First-principles data

* Th2N2Te (I4/mmm): HSE03 calculated bandgap energy 2.21 eV
* CdZn2HgSe2Te2 (Cmm2): LAK calculated bandgap energy 0.77 eV
* MgSe (P63mc), on the lattice of MgS: DFT (PBEsol) calculated bandgap energy 3.07 eV; vs observed: unstrained MgSe (zinc blende, F-43m): band gap = 4.05 eV (300 K)
* InGaO2 (P4mm): vdW-DF-C09 (remark: doubtful: it relaxed to a cell whose proportions differ from the given one's by over 8%) calculated bandgap energy 0.00 eV